With DFT (r2SCAN), we obtain for Sr₃Zn₂Ga (P4/mmm) a C11 of 51.8 GPa, a C12 of 18.4 GPa, a C13 of 19.3 GPa, a C33 of 52.0 GPa, a C44 of 26.2 GPa and a C66 of 25.2 GPa.